First-principles data

| compound | space group | method | result |
|---|---|---|---|
| Cl2FInMn | P4/mmm, #123 | r²SCAN+U | n(Mn 3d) per atom summed over filled states 5.2; manganese 3d band centre (filled states only, valence band top at zero) -3.16 eV; n(In 5s) per atom summed over filled states 1.9; indium 5s band centre (filled states only, valence band top at zero) -2.34 eV; n(In 5p) per atom summed over filled states 0.6; indium 5p band centre (filled states only, valence band top at zero) -3.57 eV |
| AgCaGeNi | P4/nmm, #129 | r2SCAN | V_zz at the Ca nucleus -0.90 ×10²¹ V/m²; asymmetry parameter of the electric field gradient at Ca 0.00; magnitude of C_Q(Ca) 0.885 MHz; maximum calcium nuclear quadrupole resonance (NQR) frequency 0.190 MHz; V_zz at the Ni nucleus 0.67 ×10²¹ V/m²; asymmetry parameter of the electric field gradient at Ni 0.00 |
| O8RbW2Y | C2/c, #15 | r2SCAN | ΔE_hull 0.0 meV/atom; E_coh 6.40 eV/atom; crystallographic density D_x 6.94 g/cm3; ΔE_f with SOC -2.765 eV/atom |
| Al3Ga2Hf | P-4m2, #115 | r2SCAN | n(Hf 5d) per atom summed over filled states 3.5; barycentre of the filled part of the Hf 5d band referenced to the Fermi energy -2.60 eV; n(Ga 4s) per atom summed over filled states 1.1; barycentre of the filled part of the Ga 4s band referenced to the Fermi energy -6.54 eV; n(Ga 4p) per atom summed over filled states 2.2; barycentre of the filled part of the Ga 4p band referenced to the Fermi energy -3.28 eV |